First-principles data

* clean α-Al₂O₃(0001), Hf atom (bonded to 4 I, and to 3 O of the surface) of intact adsorbed HfI4, at a coverage of 0.73/nm²: HSE06 ΔSCF on r2SCAN+rVV10 geometries (remark: not checked against measurements; at best metastable, as a reacted form is lower; less sure for a transition metal in a compound) Hf 4f7/2 chemical shift referenced to the hafnium atom bonded to 4 I in the free HfI₄ molecule -0.83 eV
* hydroxylated monoclinic HfO₂ (-111) facet with 2.3 terminal OH and 2.3 μ-OH groups per nm², surface Hf atom (bonded to 6 O, and to Cl of the adsorbate; 1.6 Å below the adsorbate-free surface's top heavy atom; one of 2 alike) beside the adsorbed product of the step O-H* + Si(nPr)Cl3 → O-Si(nPr)Cl2* + HCl, at a coverage of 0.76/nm²: HSE06 ΔSCF on r2SCAN+rVV10 geometries (remark: its lab check passed, but had no case like this; the product may have lower forms; less sure for a transition metal in a compound) Hf 4f7/2 binding energy shift relative to the substrate peak 0.24 eV
* OH-terminated α-cristobalite SiO₂(101) bearing 4.9 single Si–OH groups per square nanometer, Hf atom (in BCl3HHfO2; bonded to 2 O and 3 Cl, and to O of the surface) of the adsorbed product of the step B-O-H* + HfCl4 → B-O-HfCl3* + HCl (earlier: BCl3 binds at O-H and loses Cl as HCl, then H2O replaces the grafted group's Cl with OH, releasing HCl (twice)), at a coverage of 0.61/nm²: r2SCAN ΔSCF on r2SCAN+rVV10 geometries (remark: not checked against measurements; the product may have lower forms; less sure for a transition metal in a compound) Hf 4f7/2 chemical shift referenced to the hafnium atom bonded to 4 Cl in the free HfCl₄ molecule -1.30 eV, initial-state contribution to the Hf 4f7/2 core-level shift relative to Hf bonded to 4 Cl in gas-phase HfCl₄ -0.71 eV, Hf 4f7/2 BE shift due to final-state effects, referenced to Hf with 4 bonded Cl neighbors in HfCl₄ vapor -0.59 eV
* bare TiN(100), Hf atom (bonded to 4 I, and to N of the surface) of intact adsorbed HfI4, coverage 0.86 per nm²: r2SCAN ΔSCF on r2SCAN+rVV10 geometries (remark: not checked against measurements; less sure for a transition metal in a compound) Hf 4f7/2 binding energy shift relative to Hf bonded to 4 I in gas-phase HfI₄, with the work function of the adsorbate-free surface added -4.86 eV, initial-state component of the Hf 4f7/2 XPS chemical shift with respect to Hf coordinated by 4 I in gaseous HfI₄, after addition of the adsorbate-free substrate's work function -2.25 eV, core-hole relaxation component of the hafnium 4f7/2 binding energy shift relative to Hf bonded to 4 I in an isolated HfI₄ molecule, vacuum-aligned by adding the work function of the adsorbate-free slab -2.61 eV
* β-Si3N4(0001) with 6.0 F and 6.0 NH per nm², Hf atom (in C4H12HfO4; bonded to 4 O, and to F of the surface) of reacted Hf(OMe)4 (turned into C4H12FHfO4 (with F from the slab, on Si)), coverage 0.67 per nm²: r2SCAN ΔSCF on r2SCAN+rVV10 geometries (remark: not checked against measurements; other products may be lower; less sure for a transition metal in a compound) core-level Hf 4f7/2 binding-energy shift (relative to Hf bonded to 4 O in gaseous Hf(OMe)4) -0.12 eV, initial-state part of the Hf 4f7/2 shift (relative to Hf bonded to 4 O in gaseous Hf(OMe)4) 0.68 eV, final-state (screening) part of the Hf 4f7/2 shift (relative to Hf bonded to 4 O in gaseous Hf(OMe)4) -0.80 eV
* pristine molybdenum (110) substrate, Hf atom (bonded to 4 I, and to 4 Mo of the surface) of intact adsorbed HfI4, at a coverage of 0.89/nm²: r2SCAN ΔSCF on r2SCAN+rVV10 geometries (remark: not checked against measurements; partly dissociated, with a bond stretched by over 18%; less sure for a transition metal in a compound) Hf 4f7/2 binding energy shift relative to Hf bonded to 4 I in gas-phase HfI₄, with the work function of the adsorbate-free surface added -3.56 eV, initial-state component of the Hf 4f7/2 XPS chemical shift with respect to Hf coordinated by 4 I in gaseous HfI₄, after addition of the adsorbate-free substrate's work function -0.98 eV, core-hole relaxation component of the hafnium 4f7/2 binding energy shift relative to Hf bonded to 4 I in an isolated HfI₄ molecule, vacuum-aligned by adding the work function of the adsorbate-free slab -2.58 eV
* bare Ru(0001), Hf atom (bonded to 4 N, and to 2 Ru of the surface) of intact adsorbed Hf(NEtMe)4, coverage 0.63 per nm²: PBEsol ΔSCF on r2SCAN+rVV10 geometries (remark: not checked against measurements; less sure for a transition metal in a compound) core-level Hf 4f7/2 binding-energy shift (relative to Hf bonded to 4 N in gaseous Hf(NEtMe)4, after adding the adsorbate-free surface's work function) 0.28 eV